First-principles data

With r²SCAN, we obtain for caesium hexafluoroantimonate (CsSbF6) (space group R-3) a density of 4.23 g/cm³ and a cohesive energy of 3.86 eV/atom.
Calculations on Cd3S4Zn (space group I-42m) with HSE06+D3 yield a theoretical band gap of 2.42 eV.
Calculations on CaGeNi (space group Pnma) with r²SCAN yield a formation energy of -0.54 eV per atom.
With VASP (PBEsol with hybrid band edges), we obtain for Si:Ga ([Ga] = 10^19 cm⁻³) grown at 1200 °C a log10 of the holes per cm³ of 19.00, a log10 of the solubility per cm³ of 20.04 and a supersaturation of -0.485 eV.
Calculations on C5La2Zr4 (space group R-3m) with r²SCAN yield a density of 6.42 g/cm³, an energy above competing phases of 65 meV/atom, a cohesive energy of 6.97 eV/atom and a states at Fermi level of 0.21 per eV per atom.
Calculations on 1.7 µm of Ga4AsP3, doped to 1e15 cm⁻³ with VASP (mBJ) (remark: an upper limit) yield a log10 of the tunnelling current at breakdown of -20 A/cm².
With r²SCAN, we obtain for Al3Si4Zr3 (space group Cmmm) a net magnetic moment of 0.00 μB per atom.
With r²SCAN, we obtain for CoLaSi (space group P4/nmm) a volume of 20.2 Å³ per atom.
With r2SCAN+D4, we obtain for BrLaTe (space group Pmmn) a formation energy of -2.00 eV per atom.
Calculations on As4CsRhRu3 (space group Pma2) with r2SCAN+rVV10 yield a density of 5.83 g/cm³, a cohesive energy of 4.67 eV/atom and a states at Fermi level of 0.625 per eV per atom.
With r²SCAN, we obtain for Al2HeZr6 (space group Fm-3m) (no spin) a volume of 19.2 Å³ per atom.
With HSE, we obtain for indium digermanate (In2Ge2O7) (space group Fd-3m) a theoretical least direct gap of 3.12 eV. Experimentally, In2Ge2O7 (C2/m) has a band gap of 4.43 eV.
With r²SCAN, we obtain for KSrBi2O6 (space group P21/m) a density of 7.07 g/cm³, an energy above competing phases of 5 meV/atom, a cohesive energy of 4.08 eV/atom and a states at Fermi level of 0.08 per eV per atom.
Calculations on IrSnTh (space group P-62m) with r²SCAN yield a density of 13.24 g/cm³, an energy above competing phases of -132 meV/atom, a cohesive energy of 6.41 eV/atom and a states at Fermi level of 0.22 per eV per atom.
With GW (G0W0 from r2SCAN), we obtain for AlAsO4 (space group P3121) a theoretical band gap of 8.00 eV.
Calculations on AuO2Sc (space group R-3m) with HSE yield a volume of 13.8 Å³ per atom.